Simulation summary

r²SCAN gives Pt3PdCo2 (P4/mmm) an atomic volume of 14 A^3/atom.
r²SCAN predicts that Zn2Au3Mg3 (Immm) has an atomic volume of 17 A^3/atom.
r²SCAN+rVV10 gives Y6Ge2AsTe3 (C2/m) an atomic volume of 27 A^3/atom.
r²SCAN gives Mn3W2Si (R-3m) an atomic volume of 13 A^3/atom.
r²SCAN gives Ba2SrCa (F-43m) an atomic volume of 56 A^3/atom.
r²SCAN+rVV10 gives PdCs2I3Br (Amm2) an atomic volume of 46 A^3/atom.
r²SCAN predicts that Pt2Rh6Ru3 (P-1) has an atomic volume of 14 A^3/atom.
r²SCAN gives BiSn3Sc2 (I4_1/amd) an atomic volume of 25 A^3/atom.